We ran HSE06 + spin-orbit coupling on In0.25Ga0.75As0.75Sb0.25/In0.0625Al0.625Ga0.3125As0.4375Sb0.5625 on InP(001) and found that its E_c(In0.0625Al0.625Ga0.3125As0.4375Sb0.5625) - E_c(In0.25Ga0.75As0.75Sb0.25) is 0.823 eV, its E_v(In0.25Ga0.75As0.75Sb0.25) - E_v(In0.0625Al0.625Ga0.3125As0.4375Sb0.5625) is 0.0892 eV, its calculated bandgap of In0.25Ga0.75As0.75Sb0.25 is 0.534 eV and its calculated bandgap of In0.0625Al0.625Ga0.3125As0.4375Sb0.5625 is 1.45 eV.